Calculated properties

HSE12s predicts that the (1 1 0) face of W5Ag2 in C2/m, #12 (8.7 Å thick film) (remark: doubtful: it includes the strain energy of another functional's geometry) has a surface energy of 2.9 J m⁻². AM05 predicts that the (10-10) face of MgPb3S2Se2 in R-3m, #166 (5.9 Å thick film) (remark: doubtful: it includes the strain energy of another functional's geometry) has a surface energy of 0.5 J m⁻². HSE06 gives the (0 1 0) face of Co4PdNi in Amm2, #38 (7.6 Å thick film) (remark: doubtful: it includes the strain energy of another functional's geometry) a surface energy of 1.2 J m⁻². r2SCAN gives the (0 0 1) face of Mn4GeS8 in F-43m, #216 (4.6 Å thick film) a surface energy of 0.2 J m⁻². HSE06 gives the (100) surface of HfZrZn4 in Immm (4.3 Å film) (remark: doubtful: it includes the strain energy of another functional's geometry) a surface energy of 1.5 J m⁻². HISS predicts that the (0 1 0) face of MoInO4 in Cmmm, #65 (13.6 Å thick film) (remark: doubtful: it includes the strain energy of another functional's geometry) has a surface energy of 1.1 J m⁻². PBEsol predicts that the (11-20) surface of NaLi2LaP2 in P-3m1 (8.6 Å film) has a surface energy of 0.9 J m⁻². LDA gives the (001) surface of YNi4Sn6 in I-42m (9.3 Å film) (remark: doubtful: it includes the strain energy of another functional's geometry) a surface energy of 1.0 J m⁻². PBEsol gives the (11-20) surface of Hf2ZrC2N in P-3m1 (4.9 Å film) a surface energy of 3.7 J m⁻². PET-OMat-S (machine-learned potential) gives the (11-20) surface of Ga4NP3 in P3m1 (5.5 Å film) a surface energy of 0.6 J m⁻². HISS predicts that the (110) surface of VN in I41md (4.7 Å film) (remark: doubtful: it includes the strain energy of another functional's geometry) has a surface energy of 3.3 J m⁻². MACE-MPA-0 (machine-learned potential) gives the (100) surface of TlFeSe2 in C2/m (5.1 Å film) a surface energy of 0.1 J m⁻².